DFT results

DFT (LDA) predicts that a sheet of Pt4Tl2Bi3I3 [Cm] (2 layers) (remark: doubtful) has an E_vac − E_CBM of 4.08 eV.
r2SCAN+rVV10 predicts that an isolated sheet of BiSbTe3 [No. 160] (1 layer thick) (remark: doubtful) has a VBM depth below vacuum of 5.29 eV.
MACE-MPA-0 (machine-learned potential) predicts that a neutral Al vacancy in GaAlO3 [R3c] (40-atom cell, from the pure elements) has an E_f of 12.01 eV.
DFT-PBEsol predicts that the (100) surface of Ni3AuIn2 [I4mm] (5.8 Å film) has a mean nearest-neighbor separation of 2.484 Å, a separation of the film's two opposite outermost atomic planes of 4.263 Å and a closest atom–atom distance of 2.350 Å.
DFT-PBEsol predicts that a neutral Ga vacancy (VGa) in Be3Ga [No. 187] (supercell of 48 atoms) has a mean outward NN displacement Δr around the defect of -0.107 Å and a greatest distance moved by any host atom of 0.108 Å.
MACE-MPA-0 (machine-learned potential) predicts that a neutral native O interstitial (O_i) in rutile-type IrO2 (24-site supercell, μ_O at the O-rich limit) has an E_f of 2.93 eV.
SevenNet-0 (machine-learned potential) predicts that a neutral O interstitial in Ta4C3 [R3m] (28-atom cell, C-rich) has an E_f of -2.36 eV.
DFT-PBE gives Cd4Se3S [P-43m] (remark: doubtful: it includes the strain energy of another functional's geometry) an energy of mixing ΔE_mix (reference states: CdSe and CdS, both in space group F-43m) of 4.309 meV per atom.
HSEsol predicts that a sheet of Zr4Se4TeS3 (remark: doubtful: it includes the strain energy of another functional's geometry) has a mixing energy relative to isostructural ZrSeTe and ZrSeS sheets of -1.739 meV per atom.
DFT (LDA) predicts that the (001) surface of YNbO4 [P2/c] (10.5 Å film) (remark: doubtful: it includes the strain energy of another functional's geometry) has a surface energy σ of 1.42 J/m2.
PBEsol+D3 gives a sheet of Janus SnSSe [P3m1] (4 layers) a cleavage energy Ecl of 0.38 J/m2.
GLLB-SC gives the (100) facet of HfSnO4 [No. 65] (slab thickness = 10.3 Å) a calculated bandgap energy of 3.24 eV.
PBE+D3(BJ) predicts that a neutral W vacancy (VW) (site 1 of 2) in ordered W0.75Mo0.25S2 [No. 187] (supercell of 48 atoms) has a mean outward NN displacement Δr around the defect of -0.002 Å and a greatest distance moved by any host atom of 0.076 Å.
PBE+D3(BJ) predicts that Nb at the W position (NbW) in WMoSe3Te [No. 156] (1 of 4 replaced) (remark: doubtful: the moment doesn't fit the electron count, so bands are partly filled on this k-mesh) has a net μ_spin per cell of 0.513 μB and a largest on-site spin moment of 0.071 μB.
DFT (LDA) predicts that TiCrC2 [R-3m] has an electronic DOS in a window of about ±0.4 eV centered on the Fermi energy of 0.621 states/eV per atom.
In experiments on TaC (phase not stated), the mean surface energy is 1.29 J/m² (1373 K). optB88-vdW gives the (110) facet of rocksalt TaC [No. 225] (slab thickness = 9.5 Å) a surface energy σ of 3.58 J/m2.
DFT (LDA) gives N at the O position (NO) in tetragonal HfO2 (25% N-doped, under +1% (001) epitaxial strain) (remark: doubtful) a net μ_spin per cell of 0.260 μB and a largest on-site spin moment of 0.066 μB.
DFT-PBE predicts that the (11-20) facet of Pb3S2Se [No. 164] (slab thickness = 8.6 Å) has a mean nearest-neighbor separation of 2.773 Å, a separation of the film's two opposite outermost atomic planes of 6.513 Å and a closest atom–atom distance of 2.743 Å.
DFT (LDA) predicts that a neutral W vacancy (VW) in WNbS3Te [No. 156] (relative to the pure elements, supercell of 24 atoms) (remark: doubtful: it includes the strain energy of another functional's geometry) has an E_f of 6.19 eV.
HSE06@PBE predicts that the (110) surface of Cs2SiF6 [Fm-3m] (6.3 Å film) has a calculated Eg^dir of 8.536 eV.
DFT-PBEsol predicts that Si at the Al position (SiAl) (site 2 of 3) in ordered Sc0.5Al0.5N [No. 156] (doped with 16.7% silicon) (remark: doubtful) has a net μ_spin per cell of 0.312 μB and a largest on-site spin moment of 0.047 μB.
PET-MAD-S 1.6 (machine-learned potential) gives Cu2In2STeSe2 [No. 5] a Hill shear modulus of 20.86 GPa, a Hill-averaged Young's modulus of 55.80 GPa, a highest zone-center phonon frequency of the computed cell of 287.1 cm-1 and an energy of mixing ΔE_mix (reference states: Cu2In2SSe3 and Cu2In2STe3, both in space group C2) of 4.764 meV per atom.
DFT-PBE gives the (11-20) facet of SrGa2H2 [No. 164] (slab thickness = 6.7 Å) a workfunction of 3.54 eV.
RPBE predicts that B1 CeTe has a net magnetization of 0.49 Bohr magnetons per atom.